DFT results

With PBE0-D3(BJ)/SMD//B3LYP-D4, we obtain for the aqueous cleavage of the Ga-P bond of Ga(OH)2(H2O)-PH2 (a cluster model of GaP) by HF (2 further explicit waters, etchant at 1 mol/L, a path on which the metal first binds the new group) (remark: this method missed its lab check; includes the metal's uptake of water; the metal may hold too few waters) a Gibbs free energy of the reactant complex relative to the separated reactants at 25 °C of -16.6 kJ mol⁻¹, a Gibbs energy of the first transition state relative to the separated reactants (Ga-F forms, Ga-O breaks and 2 H transfers, 25 °C) of 25.8 kJ/mol, a Gibbs free energy of the first intermediate (bond intact, new non-water ligand on the metal) relative to the separated reactants at 25 °C of -29.3 kJ mol⁻¹, a Gibbs free energy change from the isolated reactants to the second transition state (hydrogen transfer) at 25 °C of 27.7 kJ mol⁻¹, a ΔG of the second intermediate vs. separated reactants (bond intact, new ligand other than H2O on the metal, 25 °C) of -5.1 kJ mol⁻¹ and a Gibbs free energy of the product complex relative to the separated reactants at 25 °C of -24.3 kJ mol⁻¹. With LC-ωPBE-D3(BJ)/SMD//B3LYP-D4, we obtain for the aqueous cleavage of the Si-C bond of Si(OH)3-CH=CH2 (a cluster model of a low-k film, as made or after a plasma) by HF2⁻ (associative pathway, 3 additional explicit waters, etchant concentration 1 mol/L) (remark: this method missed its lab check) a Gibbs free energy of the reactant complex relative to the separated reactants at 25 °C of 13.8 kJ mol⁻¹, a ΔG of TS1 for Si-F bond formation at 25 °C with respect to the separate reactants of 62.8 kJ mol⁻¹, a G_rel of the intermediate (adduct, 25 °C, separated reactants as reference) of 38.7 kJ mol⁻¹, a free energy of the second transition state (Si–C bond breaking and hydrogen transfer) relative to the isolated reactants at 25 °C of 129.7 kJ mol⁻¹ and a Gibbs free energy of the product complex relative to the separated reactants at 25 °C of -83.1 kJ mol⁻¹.